crystal; symmetry; system; functional; remark; total spin magnetic moment of the cell [μ_B]; maximum local spin moment [μ_B]
orthorhombic lithium orthogermanate; Cmcm; aluminum replacing germanium, 1 out of 4; PBE+U; -; 1; 0.224
orthorhombic ScAlTa2O8; Imm2; fluorine replacing oxygen (site 1 of 4), 1 out of 24; DFT-PBE; doubtful; 0.252; 0.054